Relaxed structures from a DFT study of the aqueous oxidation of the In-P bond of In(OH)2(H2O)-PH2 (a cluster model of InP) by H2O2; 1 further explicit water, multistep oxidation

They can include metastable forms and fragments. Learned potentials proposed many of the starting structures.

The reactants' complex (10 H, 1 In, 6 O and 1 P atoms, singlet), relaxed in B3LYP-D4 in a continuum of water:
18
pbc="F F F"
O -1.349 0.352 1.242
In 0.469 -0.655 1.075
O 0.19 -1.528 -1
O 1.548 0.945 0.276
P 1.246 -2.511 2.555
O -0.245 0.663 -2.447
O 0.817 1.591 -2.139
O -2.242 1.491 -0.952
H -2.002 -0.179 1.721
H 0.012 -0.767 -1.627
H -1.035 1.042 -1.946
H 2.5 0.761 0.299
H 1.111 -1.726 3.734
H 2.618 -2.182 2.373
H -0.564 -2.136 -1.084
H 1.116 1.315 -1.204
H -2.251 2.447 -0.794
H -1.94 1.077 -0.083

The products' complex (10 H, 1 In, 6 O and 1 P atoms, singlet), relaxed in B3LYP-D4 in a continuum of water:
18
pbc="F F F"
O -0.711 0.364 -2.401
In -0.839 0.107 -0.365
O -1.247 -2.139 -0.87
O -2.495 0.135 0.852
P 1.782 -1.694 0.894
O -0.505 2.337 0.076
O 0.997 -0.308 0.58
O 1.961 2.12 1.071
H -0.456 1.28 -2.589
H -1.126 -2.725 -0.103
H 0.408 2.444 0.468
H -2.948 -0.72 0.794
H 1.762 -2.369 -0.369
H 0.746 -2.537 1.409
H -0.634 -2.479 -1.543
H 2.66 2.349 0.44
H 1.769 1.154 0.917
H -1.127 2.679 0.738

An intermediate (10 H, 1 In, 6 O and 1 P atoms, singlet), relaxed in B3LYP-D4 in a continuum of water:
18
pbc="F F F"
O -2.152 0.131 -2.088
In -0.445 0.448 -0.981
O -0.608 2.36 -0.168
O -0.924 -0.598 0.918
P 1.859 -0.403 -1.654
O -1.049 1.667 2.379
O 2.514 -1.388 -0.69
O 1.139 -2.161 1.473
H -1.986 -0.551 -2.757
H -1.321 2.847 -0.611
H -0.177 -1.212 1.193
H -1.007 0.104 1.619
H 1.749 -0.932 -2.96
H 2.673 0.728 -1.89
H -1.934 1.921 2.684
H -0.946 2.082 1.476
H 0.928 -3.103 1.386
H 1.688 -1.937 0.672

An intermediate (10 H, 1 In, 6 O and 1 P atoms, singlet), relaxed in B3LYP-D4 in a continuum of water:
18
pbc="F F F"
O -1.837 -0.777 0.886
In -0.224 0.473 -0.238
O 0.949 0.554 1.489
O 1.453 1.699 -1.554
P 0.254 -1.188 -2.106
O 1.32 -0.61 -3.041
O -0.518 -0.819 3.213
O -1.523 2.074 -0.268
H -1.506 -0.892 1.822
H 1.841 0.223 1.302
H 0.161 -0.331 2.657
H 1.657 1.007 -2.232
H -0.931 -1.545 -2.791
H 0.627 -2.445 -1.573
H 2.275 1.824 -1.053
H -0.113 -1.672 3.429
H -1.198 2.737 -0.896
H -2.687 -0.312 0.955

An intermediate (10 H, 1 In, 6 O and 1 P atoms, singlet), relaxed in B3LYP-D4 in a continuum of water:
18
pbc="F F F"
O 0.425 0.211 1.84
In 0.011 1.225 0.067
O -2.111 0.479 -0.017
O 2.173 -1.622 1.108
P 0.025 3.694 -0.333
O 0.861 -0.019 -1.435
O 0.766 -1.451 -1.182
O -1.805 -2.039 -0.664
H 0.718 0.84 2.518
H -2.648 0.952 -0.674
H 1.548 -0.943 1.505
H 1.995 -2.448 1.583
H 0.632 3.553 -1.612
H 1.264 3.868 0.345
H -2.115 -0.493 -0.292
H 1.339 -1.591 -0.376
H -0.845 -1.904 -0.893
H -2.232 -2.312 -1.49

An intermediate (10 H, 1 In, 6 O and 1 P atoms, singlet), relaxed in B3LYP-D4 in a continuum of water:
18
pbc="F F F"
O 1.435 0.074 1.838
In 0.29 0.808 -0.14
O -1.483 -0.146 0.457
O -0.527 0.844 -2.389
P 0.938 3.226 -0.039
O 1.401 -0.822 -0.977
O 1.679 -1.847 0.024
O -0.848 -2.717 0.359
H 1.672 -0.808 1.453
H -1.73 0.129 1.353
H 0.826 -0.115 2.571
H -1.235 1.498 -2.514
H 0.395 3.389 1.266
H -0.25 3.654 -0.695
H -1.275 -3.094 -0.425
H -0.915 -0.005 -2.659
H 0.796 -2.303 0.112
H -1.168 -1.764 0.404

An intermediate (10 H, 1 In, 6 O and 1 P atoms, singlet), relaxed in B3LYP-D4 in a continuum of water:
18
pbc="F F F"
O 1.493 0.938 0.417
In 0.366 -0.639 -0.355
O 1.215 -2.363 -1.109
O 0.349 -1.505 1.823
P -0.189 0.293 -2.842
O -1.684 -0.24 0.096
O -1.886 -0.09 1.535
O -0.447 2.19 1.779
H 0.341 1.798 1.301
H 1.449 -2.954 -0.376
H 0.271 -2.473 1.831
H -0.544 -1.157 2.074
H -0.481 1.666 -2.944
H -1.297 -0.272 -3.503
H -0.138 2.369 2.68
H 1.837 1.49 -0.301
H 0.813 0.152 -3.821
H -1.469 0.798 1.716

An intermediate (10 H, 1 In, 6 O and 1 P atoms, singlet), relaxed in B3LYP-D4 in a continuum of water:
18
pbc="F F F"
O 1.6 1.348 0.125
In -0.457 1.33 -0.237
O -1.373 3.173 -0.313
O 1.748 -1.272 0.632
P -1.404 -0.299 1.565
O -0.48 0.399 -2.094
O -0.343 -1.398 2.003
O 0.749 -1.95 -1.809
H 1.81 1.93 0.872
H -1.591 3.459 0.588
H 0.556 -1.376 1.44
H 1.833 -0.283 0.497
H -2.571 -0.984 1.173
H -1.833 0.33 2.749
H 1.469 -1.602 -0.263
H 1.398 -2.031 -2.523
H 0.274 -1.083 -1.978
H -1.387 0.308 -2.424

An intermediate (10 H, 1 In, 6 O and 1 P atoms, singlet), relaxed in B3LYP-D4 in a continuum of water:
18
pbc="F F F"
O -1.439 2.717 0.41
In -0.147 -0.738 -0.605
O -1.202 -2.452 -0.098
O 1.778 -2.172 0.186
P 1.045 0.48 1.364
O -1.691 0.642 -1.102
O 0.486 1.898 1.838
O 0.988 -0.753 -2.343
H -1.18 3.461 -0.155
H -2.15 -2.254 -0.136
H -0.292 2.267 1.255
H 2.409 -2.352 -0.53
H 1.094 -0.311 2.527
H 2.418 0.666 1.113
H 0.548 -0.198 -3.004
H 1.476 -3.045 0.484
H -2.556 0.219 -0.985
H -1.586 1.925 -0.22

An intermediate (10 H, 1 In, 6 O and 1 P atoms, singlet), relaxed in B3LYP-D4 in a continuum of water:
18
pbc="F F F"
O -1.934 0.397 0.572
In -0.189 0.368 -0.593
O 1.219 0.702 0.919
O -0.503 2.685 -1.001
P 0.124 -0.344 -2.971
O -1.673 -2.143 0.958
O -0.403 -2.066 0.271
O 1.409 -1.617 2.148
H -2.702 0.629 0.028
H 2.061 0.988 0.535
H -0.565 3.208 -0.184
H 0.228 3.082 -1.503
H 1.199 -1.217 -2.645
H 0.975 0.756 -3.272
H -1.96 -1.171 0.899
H 0.259 -2.038 1.028
H 1.041 -1.537 3.04
H 1.414 -0.682 1.771

An intermediate (10 H, 1 In, 6 O and 1 P atoms, singlet), relaxed in B3LYP-D4 in a continuum of water:
18
pbc="F F F"
O 0.604 -0.359 2.336
In -0.011 -1.059 0.471
O 1.025 -2.807 0.136
O 2.133 1.679 1.51
P -2.423 -0.679 -0.251
O 1.181 0.418 -0.681
O -2.648 0.426 -1.279
O -0.525 1.798 -2.16
H 1.65 0.933 1.968
H 0.556 -3.344 -0.521
H 3.073 1.531 1.693
H 1.049 -1.069 2.825
H -2.933 -1.923 -0.689
H -3.184 -0.475 0.922
H 1.623 1.015 -0.017
H -1.349 1.306 -1.892
H -0.415 1.62 -3.107
H 0.592 0.989 -1.262

An intermediate (10 H, 1 In, 6 O and 1 P atoms, singlet), relaxed in B3LYP-D4 in a continuum of water:
18
pbc="F F F"
O -1.935 -0.796 -1.159
In -0.268 0.064 -0.294
O -0.917 2.327 -1.008
O -0.711 0.481 1.702
P 1.861 0.856 -1.439
O 1.649 2.266 -1.995
O 0.472 -2.068 0.291
O -0.076 -1.794 2.895
H -2.376 -0.151 -1.731
H -1.619 2.293 -1.677
H 0.278 -2.177 1.264
H -0.233 1.271 1.999
H 2.27 -0.064 -2.433
H 2.965 0.783 -0.556
H -0.094 2.577 -1.498
H -0.024 -2.767 -0.164
H -0.883 -2.218 3.225
H -0.36 -0.885 2.579
